First-principles data

[vdW-DF-cx] triclinic InGa₂B₂N₅ (P1, no. 1) (remark: doubtful: it includes the strain energy of another functional's geometry): energy of mixing from InGa4N5 and InB4N5 in the Cm structure = 87.29 meV/atom